PBE0-D3(BJ)/SMD//B3LYP-D4 predicts that the aqueous cleavage of the Si-Si bond of SiHF2-SiH3 (a cluster model of silicon) by HF2⁻ with NH4⁺ (3 further explicit waters, etchant at 1 mol/L, its parts already together, associative path) (remark: this method missed its lab check) has a Gibbs free energy of activation ΔG‡ at 25 °C for the greatest climb from the reactants or any previously reached minimum of 68.6 kJ/mol and a log10 of the Eyring rate constant per bond (s⁻¹) at 25 °C and 1 M preassociated etchant of 0.8.
HSE06 gives a Ca-for-As substitution in alpha-As<sub>2</sub>Te<sub>3</sub> (at the 4i position with 3 Te nearest neighbours at 2.67 Å on average) (remark: a charge may not be stable; a further charge may be stable; this method missed its lab check) a q<sub>max</sub> (stable charge states) of 1 e and a minimum stable charge q<sub>min</sub> of -1 e.
DD-PBE0 on HSE06 geometries predicts that the Hf–Zn complex (Hf<sub>In</sub>–Zn<sub>Ga</sub>) in InGaZnO<sub>4</sub> in P2/m, No. 10 (Ga and Zn ordered in rows, charge +1, spin 1/2, on the In site with 6 O at a mean 2.19 Å, about Cs symmetry, nucleus: Hf with 7 O at 2.08 to 2.33 Å, part of the defect, 6.18 Å from the atom with the most spin) has a spin-up minus spin-down electron count in the atom's Voronoi cell of 0.000 electrons.
RPBE//r²SCAN+rVV10 gives the reaction Mg* + 2 Hdmae(g) → Mg vacancy holding 2 H + Mg(dmae)2(g) (dmae = 2-dimethylaminoethoxide) at a top Mg atom (originally bonded to 5 O) on bare MgO(100) surface (cell area 1.41 nm²) (remark: r2SCAN+rVV10 missed its lab check on which materials etch) a ΔE<sub>rxn</sub> per atom removed (overall reaction) of 1.52 eV.
r²SCAN + T-matrix and Boltzmann transport predicts that Pt on Zn's site in wurtzite ZnO in P63mc (charge -1, 1 unpaired electron, Pt relaxed off the site, no free-carrier scattering, 1e20 defects/cm³) (remark: this method missed its lab check on dopants that give free carriers; leaves out scattering by the defect's spin or reorientation; the longest shear waves are probably too slow) has an average mass-only phonon-defect scattering rate at 0.5 THz of 0.053 ns⁻¹ and an average mass-only phonon-defect scattering rate at 1 THz of 1.0 ns⁻¹.
r2SCAN predicts that Ge on Al's site next to Si on Al's site in α-Al2O3 in R-3c (in its lowest form at each charge) (remark: not checked against measurements) has a min eig(P<sub>ij</sub>), elastic dipole tensor, q = -2, E<sub>F</sub> − E<sub>VBM</sub> = 0 (positive for expansion) of 22.2 eV, an intermediate principal value of the elastic dipole tensor (positive = expansive) for charge state -2, Fermi level at the VBM of 46.7 eV and a largest principal elastic dipole component, q = -2, Fermi level referenced to and set at the VBM (positive sign for lattice dilation) of 46.7 eV.
HSE06 on r²SCAN geometries gives an O atom (bonded to 3 Ga; 3.16 Å from the defect) at an O vacancy holding one H (charge +1; as H on metal; the missing O was bonded to 1 In and 2 Ga; nearest metals Ga at 1.6 Å, In at 2.2 Å, Ga at 2.8 Å, In at 3.4 Å and Ga at 3.6 Å) in amorphous In-Ga oxide (In:Ga = 1:1) (remark: such values missed their lab check; a learned potential made the glass; includes a lasting rearrangement of the glass) a ¹⁷O quadrupolar coupling constant C_Q of 4.60 MHz.
r2SCAN predicts that an O atom (bonded to 4 In; 3.50 Å from the defect) at an O vacancy (charge 0; the missing O was bonded to 1 In and 2 Ga; nearest metals Ga at 1.1 Å, Ga at 1.7 Å, In at 2.6 Å, In at 3.0 Å and Zn at 3.3 Å) in amorphous In-Ga-Zn-O (In:Ga:Zn = 2:1:1) (remark: such values missed their lab check; a learned potential made the glass; the sign means little, as η is near 1) has a ¹⁷O quadrupolar coupling constant C_Q of -2.00 MHz and an electric-field-gradient (EFG) asymmetry η of 0.95.
HSE06 on r²SCAN geometries gives an O atom (bonded to 4 Ga; to 3 Ga without the defect; 3.19 Å from the defect) at an O vacancy (charge 0; the missing O was bonded to 2 Ga; nearest metals Ga at 1.6 Å, Ga at 1.7 Å, Ga at 2.6 Å, In at 3.3 Å and In at 3.5 Å) in In-Ga-O in the amorphous phase (In:Ga at. ratio 1:2) (remark: such values missed their lab check; a learned potential made the glass) a ¹⁷O quadrupolar coupling constant C_Q of -4.10 MHz.
r²SCAN with semicore states gives an O atom (bonded to 4 In at 2.13 to 2.20 Å) in amorphous In-Ga oxide (In:Ga = 3:1) (defect-free, quenched sample 7) (remark: such values missed their lab check; a learned potential made the glass; the sign means little, as η is near 1) a ¹⁷O quadrupolar coupling constant C_Q of 1.15 MHz.
r2SCAN gives an O atom (bonded to 3 Ga; 3.75 Å from the defect) at an O vacancy (charge 0; the missing O was bonded to 3 Ga; nearest metals Ga at 1.4 Å, Ga at 1.5 Å, Ga at 2.3 Å, Ga at 3.3 Å and Ga at 3.3 Å) in a-Ga<sub>2</sub>O<sub>3</sub> (remark: not checked against measurements; a learned potential made the glass; with the core hole its sign may differ) an initial-state O 1s binding energy relative to the average for oxygen in the defect-free film of 0.16 eV and an initial-state O 1s core-level binding energy shift relative to the same atom in the defect-free structure of 0.12 eV.
PBEsol on HSE06 geometries gives the Li–H complex (Li<sub>Ga</sub>–H<sub>i</sub>) in GaN (charge 0, spin 1/2, about Cs symmetry, nucleus: Ga with 4 N at 1.93 to 1.98 Å and 1 Li at 2.69 Å, 1.98 Å from the atom with the most spin) (remark: the isotropic part lacks core polarization) a ⁶⁹Ga isotropic hyperfine coupling of -57.6 MHz and a dipolar hyperfine coupling T(⁶⁹Ga) (A∥ = A<sub>iso</sub> + 2T) of 1.71 MHz.
rev-vdW-DF2 gives CH<sub>3</sub>CCHC(CH<sub>2</sub>)O* dissociating to CH<sub>3</sub>CCHCCH<sub>2</sub>* + O* on Al/Cu-terminated θ-CuAl<sub>2</sub>(101) a r(C···O) of the scissile bond in the transition structure of 1.86 Å, a TS imaginary mode frequency with a frozen slab (absolute value) of 350 cm^-1, a transition-state net Bader charge of the adsorbate of -3.15 e and a ZPVE correction to the forward barrier height of -0.09 eV.
RPBE on r²SCAN geometries gives a Li-for-Hf substitution in HfB<sub>2</sub> in P6/mmm, No. 191 (rich limits from the elemental reference phases or the onset of spontaneous vacancy formation, neglecting secondary compound phases) (remark: not checked against measurements; may not be converged with the cell's size) a solution energy of Li under Hf-rich conditions, relative to bulk Li of 2.44 eV and a solution energy of Li under B-rich conditions, relative to bulk Li of -0.49 eV.
ωB97M-V//ωB97X-D3(BJ) predicts that Sn(CH<sub>3</sub>)<sub>3</sub>Cl + HCl → Sn(CH<sub>3</sub>)<sub>2</sub>Cl<sub>2</sub> + CH<sub>4</sub> (gas-phase protonolysis) has a H(products) − H(reactants) at 298 K of -111.7 kJ/mol, a ΔG of reaction at 100 °C and 1 bar of -109.4 kJ/mol, a ΔG of reaction at 200 °C and 1 bar of -108.7 kJ/mol, a ΔG of reaction at 300 °C and 1 bar of -107.8 kJ/mol and a ΔG of reaction at 400 °C and 1 bar of -106.8 kJ/mol.
r²SCAN + T-matrix and Boltzmann transport gives Zn in an interstitial position in cubic BN (charge state 0, defect concentration 1×10²⁰ cm⁻³, T = 300 K, within the RTA) (remark: this method missed its lab check) a phonon frequency f_50 at 50% of the accumulated κ<sub>ph</sub> of 9.4 THz and a phonon mean free path Λ corresponding to a normalized cumulative thermal conductivity of 50% of 75 nm.